Calculated properties

Task: estimate the DFT-PBEsol result for Ga₄Cu₄NiIr [P4mm, no. 99] ([001] axis strained uniaxially by -0.75%).
Answer: density of states within about 0.2 eV of the Fermi level 0.436 states/eV per atom, energy relative to the unstrained cell 0.088 meV/atom and uniaxial stress, positive in tension -0.336 GPa

Task: estimate the DFT-PBEsol result for CoTiTe₄ [P2/m, no. 10].
Answer: density of states within about 0.2 eV of the Fermi level 0.528 states/eV per atom

Q: What does DFT-PBE give for Ni₃PtGeSi₃ [Pm, no. 6]?
A: The density of states within about 0.2 eV of the Fermi level is 0.307 states/eV per atom.

Q: What does WC give for V₂Ti₂ZrN₅ [Immm, no. 71] (+1% isotropic strain within the (001) plane)?
A: The density of states within about 0.2 eV of the Fermi level is 0.615 states/eV per atom.